Crystal; Space group; Case; Functional; Remark; Result
(101) surface of α-cristobalite SiO₂ with a single-silanol density of 4.9 nm⁻²; -; "Si atom (in C2H8NOSi; bonded to H, O and N, and to O of the surface) of the adsorbed product of the step O-SiH(NMe2)2* + H2O → O-SiH(NMe2)(OH)* + HNMe2 (earlier: SiH(NMe2)3 binds at O-H and loses NMe2 as HNMe2), surface concentration Γ = 0.61 nm⁻²"; r2SCAN ΔSCF on r2SCAN+rVV10 geometries; "not checked against measurements; the product may have lower forms"; "core-level Si 2p3/2 binding-energy shift (relative to Si bonded to H and 3 N in gaseous SiH(NMe2)3) 1.41 eV; initial-state part of the Si 2p3/2 shift (relative to Si bonded to H and 3 N in gaseous SiH(NMe2)3) 1.57 eV; final-state (screening) part of the Si 2p3/2 shift (relative to Si bonded to H and 3 N in gaseous SiH(NMe2)3) -0.16 eV"
[CoF₃(OH)(H₂O)₂]- (solvent: water); -; octahedral structure, 2S + 1 = 1; ωB97M-V/SMD//B3LYP-D4 with no outer waters; a species may have a lower form; "IAO charge on Co 1.56 e; mean partial charge per fluorine ligand in the intrinsic atomic orbital basis -0.74 e; ⟨q_IAO⟩ of the H₂O ligands 0.14 e; intrinsic atomic orbital (IAO) charge of the hydroxo ligand -0.61 e; charge of the most positive hydrogen atom in the intrinsic atomic orbital basis 0.433 e"
adsorbate-free Mo (110) facet; -; "O atom (in C8H10O2Ru; bonded to C, and to 2 Mo of the surface; one of 2 alike) of the adsorbed product of the step Ru(dmbd)(CO)3 → Ru(dmbd)(CO)2* + CO* (dmbd = 2,3-dimethylbutadiene), surface concentration Γ = 0.89 nm⁻²"; PBEsol ΔSCF on r2SCAN+rVV10 geometries; "not checked against measurements; the product may have lower forms"; O 1s core-electron binding energy shift (ΔCEBE) relative to O attached to C in an isolated Ru(dmbd)(CO)₃ molecule, after adding the adsorbate-free slab's work function -2.97 eV
amorphous HfO₂ surface bearing 6.7 OH groups per nm²; -; "reaction O-H* + Hf(OtBu)4 → O-Hf(OtBu)3* + tBuOH (Hf(OtBu)4 = tetrakis(tert-butoxo)hafnium) at a full inhibitor layer of acetic acid (bound by AcOH + OH* → C2H3O2* + H2O; 6.7 per nm²), less one molecule per cell,, cell footprint 1.19 nm²"; r2SCAN+rVV10; "not checked against measurements; a higher saddle may lie on the way; a surface atom is drawn up, over an unknown barrier; an unconfirmed saddle; crowded by its periodic images; one patch of a glass that a learned potential made"; energy barrier with respect to the adsorbed state 1.24 eV
an isolated pair of neutral K and Tl atoms; -; lowest electronic state found, head-on collision, by centre-of-mass energy; scalar-relativistic CCSD(T); not checked against measurements; "distance of closest approach at 300 eV 0.881 Å; distance of closest approach at 1000 eV 0.637 Å; distance of closest approach at 3000 eV 0.4468 Å"
N on O's site in a stack of amorphous Al2O3 between Mo(110) electrodes; -; 9.0 Å from the electrode's outer plane at interface 1, in the amorphous Al2O3, at a site bonded to 3 Al, 8.9×10¹³ per cm²; LAK; "one site in one model; the defect moves or rebonds away from this site"; "Bader charge transfer from defect to electrode, in electrons gained by the electrode -0.10; net atomic charge of N from Bader analysis -2.42 e"
Ge(001)-(2×1) with all other surface sites capped by H; -; reaction H2S(g) → SH* + H* (dissociative adsorption) at the two atoms of one dimer (bare Ge and bare Ge), cell cross-section 2.56 nm² parallel to the surface; r2SCAN+rVV10; this method missed its lab check on barriers; "activation energy with respect to the adsorbed reactant 0.20 eV; ETS relative to separated reactants -0.47 eV; energy barrier of the reverse step 1.41 eV"
diamond cubic silicon; Fd3̄m, cubic; cadmium interstitial defect, charge +1, spin 1/2, about Td symmetry, nucleus: Si with 4 Si at 2.35 to 2.36 Å, 4.72 Å from the atom with the most spin, mean of 4 alike; HSE; "this charge is never the stable one; probably depends on the cell's size; the isotropic part lacks core polarization"; "eigenvalue of A(²⁹Si) closest to zero -17.5 MHz; ²⁹Si A-tensor principal component of second-largest magnitude -17.5 MHz; ²⁹Si A-tensor eigenvalue of greatest magnitude -18.3 MHz"
gaseous ScH; -; name: scandium monohydride; binary-encounter-Bethe (BEB) theory on Hartree-Fock orbitals with an ωB97M-V threshold; "not checked against measurements; its ionization threshold is unsure; Hartree-Fock's electronic state may differ from DFT's; a ground state's spin is unsure; spin-contaminated"; "kiz (Maxwellian, Te = 2 eV) 1.8e-15 m³/s; kiz (Maxwellian, Te = 3 eV) 7.2e-15 m³/s; kiz (Maxwellian, Te = 5 eV) 2.5e-14 m³/s; kiz (Maxwellian, Te = 10 eV) 7.3e-14 m³/s"
OH-terminated a-MoO₃ (4.1 OH/nm²) as a model for molybdenum native oxide; -; reaction Mo(CO)6 → Mo(CO)5* + CO, in-plane cell area 1.46 nm², pressure of the gas 10 Pa; transition-state theory on r2SCAN+rVV10; "this method missed its lab check on sticking probabilities; from a constrained structure, not a true saddle; one patch of a glass that a learned potential made; with estimated vibrations"; "log10 of the site-normalised net rate (s⁻¹) at 150 °C, parallel reactions not considered -8.9; log10 of the site-normalised net rate (s⁻¹) at 250 °C, parallel reactions not considered -7.2; log10 of the site-normalised net rate (s⁻¹) at 350 °C, parallel reactions not considered -6.1; log10 of the site-normalised net rate (s⁻¹) at 450 °C, parallel reactions not considered -5.2"
gas-phase dissociative ionization e⁻ + SiHEt3 → SiEt3 + H⁺ + 2 e⁻; -; -; B2GP-PLYP-D3(BJ)//ωB97X-D3(BJ); not checked against measurements; thermodynamic threshold energy at 0 K 17.48 eV
amorphous Al₂O₃ with 7.2 F/nm²; -; reaction Al* + 3 F* + CH3OH(g) → Al vacancy + AlF2(OCH3)(g) + HF(g) at a top Al atom (originally bonded to 2 O and 2 F), simulation cell with a 1.11 nm² cross-section parallel to the surface; RPBE//r2SCAN+rVV10; "r2SCAN+rVV10 missed its lab check on which materials etch; one patch of a glass that a learned potential made; the surface is metastable, as it has a lower form"; overall reaction energy per removed atom 2.27 eV
hexagonal ruthenium metal (Ru); P6₃/mmc, hexagonal; Ru-site Pt at the energy barrier top for 1/3[1̄21̄0] shear on (101̄0); r²SCAN; "not checked against measurements; the reference site may not be converged"; segregation energy at the site closest to the fault plane (negative = bound) -0.240 eV
gaseous MoI4; -; name: molybdenum tetraiodide; ωB97M-V//ωB97X-D3(BJ); -; "Mo 4d contribution to the hole orbital after ionisation without geometry relaxation 56 %; I 5p contribution to the hole orbital after ionisation without geometry relaxation 43 %; root-mean-square orbital radius r_rms of the electron removed by vertical ionization 2.1 Å"
perovskite SrTiO3 with 1 Hf for Ti in 4 formula units; -; (110) film at +2% biaxial strain, space group P1, pseudocubic axes a ≤ b; PBEsol on r2SCAN+rVV10 geometries; "not checked against measurements; for one orientation of the dopants"; "average strontium Born charge along a 2.52 e; mean Sr BEC along b 2.51 e; mean strontium Born dynamical charge along c 2.60 e; average hafnium Born charge along a 6.35 e; mean Hf BEC along b 6.43 e; mean hafnium Born dynamical charge along c 6.37 e"
Si2N2O; Cmc21; C on N's site next to C on N's site, charge +1, spin 1/2, about C1 symmetry, nucleus: O with 2 Si at 1.59 to 1.63 Å, 2.77 Å from the atom with the most spin; HSE; this charge is never the stable one; "¹⁷O principal hyperfine coupling constant (smallest in magnitude) -22.1 MHz; ¹⁷O principal hyperfine coupling constant (middle by magnitude) -22.8 MHz; ¹⁷O principal hyperfine coupling constant (largest in magnitude) -34.0 MHz; core contribution to the ¹⁷O Fermi contact term 2.63 MHz"
hydroxylated m-ZrO₂(1̄11) slab carrying 4.5 bridging OH per nm²; -; reaction O-H* + HfI4 → O-HfI3* + HI, in-plane cell area 1.33 nm², pressure of the gas 10 Pa; transition-state theory on optB88-vdW//r2SCAN+rVV10; "r2SCAN+rVV10 missed its lab check on sticking probabilities; a lower path may exist; includes a rearrangement of the surface; other bonds change too"; "Arrhenius activation energy at 250 °C, relative to the adsorbed state 1.01 eV; common logarithm of the forward reaction rate coefficient (per second, from the adsorbed state) at 250 °C 3.4"
amorphous In-Ga-Zn-O (In:Ga:Zn = 3:1:1); -; In atom (bonded to 6 O at 2.02 to 2.47 Å), defect-free quenched configuration #1; LAK on r2SCAN geometries; "such values missed their lab check, which had only other elements; a learned potential made the glass"; ¹¹⁵In quadrupolar coupling constant C_Q -407 MHz
the reaction SiClF3* → SiClF2* + F* on Ni-terminated δ-Ni2Si(100) (axes b < a < c); -; -; r2SCAN+rVV10//rev-vdW-DF2; "the same calculation in rev-vdW-DF2 missed its lab check; DFT didn't follow the whole path"; "activation barrier relative to the adsorbed reactant 0.89 eV; transition-state level on the energy profile, with the gas-phase reactant as zero 0.23 eV"
amorphous In-Ga-O with In:Ga = 3:1; -; "O atom (bonded to 4 In; 2.96 Å from the defect) at an O vacancy (charge 0; the missing O was bonded to 3 In; nearest metals In at 1.7 Å, In at 2.0 Å, In at 2.1 Å, In at 3.7 Å and In at 3.7 Å)"; LAK on r2SCAN geometries; "such values missed their lab check; a learned potential made the glass; the structure isn't a minimum in HSE06; it may ionize in a larger cell"; C_Q (e²qQ/h) of ¹⁷O 3.02 MHz
chlorine substituting for oxygen in amorphous InGaZnO₄ with a low density of 5.53 g/cm³; -; oxygen site, original nearest neighbors: Ga 1.87 Å, In 2.11 Å, In 2.24 Å, In 2.42 Å; HSE; "a learned potential made the glass; not checked against measurements; one site in one model; includes a lasting rearrangement of the glass"; "energy change on filling the oxygen vacancy from ½Cl₂ (charge 0 before and +1 after, Fermi level at the conduction band edge, negative if favourable) -0.94 eV; energy change on filling the oxygen vacancy from ½Cl₂ (charge +2 before and +1 after, Fermi level at the conduction band edge, negative if favourable) -1.06 eV"
amorphous In-Ga-Zn-O (In:Ga:Zn = 4:1:1); -; O atom (bonded to 2 In and 1 Ga at 1.95 to 2.21 Å), defect-free quenched configuration #1; r²SCAN; "such values missed their lab check; a learned potential made the glass; the sign means little, as η is near 1"; "C_Q (e²qQ/h) of ¹⁷O -3.45 MHz; η (EFG) 0.91"
wurtzite zinc(II) oxide; -; substitutional bismuth on the zinc site, defect charge of +3; r²SCAN; -; "avg. Bader charge (4 O sites, 2.1 Å from defect center) -1.16 e; atoms-in-molecules (AIM) charge of one oxygen atom 2.3 Å from the defect's center -1.22 e; avg. Bader charge (3 Zn sites, 3.2 Å from defect center) 1.28 e; avg. Bader charge (6 Zn sites, 3.4 Å from defect center) 1.28 e; atoms-in-molecules (AIM) charge of one zinc atom 3.5 Å from the defect's center 1.28 e; atoms-in-molecules (AIM) charge of one zinc atom 5.3 Å from the defect's center 1.23 e"
β-Si₃N₄ (0001) facet functionalized with NH₂ at 6.0/nm² and NH at 6.0/nm²; -; "Zr atom (in C9H17N2Zr; bonded to 2 N and 5 C, and to N of the surface) of the adsorbed product of the step N-H* + ZrCp(NMe2)3 → N-Zr(C5H5)(NMe2)2* + HNMe2, surface concentration Γ = 0.67 nm⁻²"; r2SCAN ΔSCF on r2SCAN+rVV10 geometries; "not checked against measurements; the product may have lower forms; less sure for a transition metal in a compound"; "core-level Zr 3d5/2 binding-energy shift (relative to Zr bonded to 3 N and 5 C in gaseous ZrCp(NMe2)3) -0.80 eV; initial-state part of the Zr 3d5/2 shift (relative to Zr bonded to 3 N and 5 C in gaseous ZrCp(NMe2)3) -0.03 eV; final-state (screening) part of the Zr 3d5/2 shift (relative to Zr bonded to 3 N and 5 C in gaseous ZrCp(NMe2)3) -0.77 eV"